PET-OMAD-S (machine-learned potential) gives δ-MoN in P63mc (biaxially strained by +0.75% in the (0001) plane) an elastic strain energy of 1.811 meV per atom and an avg. in-plane stress (+ = tension) of 3.853 GPa. optB86b-vdW gives AlScBi2O6 in P4/mmm a calculated bandgap of 0.9 eV.